We ran PBEsol on a neutral Y vacancy defect in Y2TiNbGe2 (space group P-4m2) (24 atoms per supercell) and found that its density of states N(E) averaged over approximately E_F ± 0.4 eV is 0.857 states/eV per atom.
We ran MACE-MPA-0 (machine-learned potential) on CdHg3STe3 (space group Amm2) and found that its Hill shear modulus is 13.73 GPa, its isotropic Young's modulus in the Voigt–Reuss–Hill (VRH) scheme is 36.55 GPa, its ν_VRH is 0.331, its longitudinal sound velocity v_l (polycrystalline) is 2.815 km s⁻¹, its speed of sound (shear waves, polycrystal) is 1.417 km s⁻¹ and its θ_D from elastic constants is 145.6 K.
When the Nb2W3Mo4 (11-20) surface (space group P-3m1) (6.7-Å-thick slab) is calculated with r2SCAN, the mean nearest-neighbor separation is 2.679 Å, the vertical distance between the film's topmost and bottommost nuclei is 4.553 Å and the minimum distance between any two atoms is 2.627 Å.
When the Y5AgIn4 (101) surface (space group P4/mmm) (10.5-Å-thick slab) is calculated with PBEsol, the computed band gap E_g is 0.00 eV.
When a neutral Ni-on-Pt antisite (next to 1 Ni, 7 Pd and 4 Pt) in Pt4Pd3Ni (space group C2/m) (32 atoms per supercell) is calculated with PBEsol, the density of states N(E) averaged over approximately E_F ± 0.4 eV is 1.545 states/eV per atom, the spin polarisation near the Fermi level is -20.06 %, the total magnetization of the cell is 8.373 μ_B and the largest atomic spin magnetic moment is 0.805 μ_B.
When a 2D form of Te2As2S (space group R-3m) (2L) is calculated with r2SCAN+D3(BJ), the ionisation energy is 4.94 eV.
We ran MACE-MPA-0 (machine-learned potential) on a neutral Ti vacancy defect (next to 1 Ge and 4 Si) in Ti2V2GeSi (space group P4mm) (relative to the pure elements, supercell of 24 atoms) and found that its formation enthalpy is 3.54 eV.
When the La8Al2Ge (010) surface (space group C2/m) (7.8-Å-thick slab) is calculated with MACE-MPA-0 (machine-learned potential), the surface energy per unit area is 0.74 J/m^2.